Calculated properties

Calculations on SiSe (silicon monoselenide) (Cmcm) with r²SCAN+D4 yield a formation energy of -0.33 eV per atom.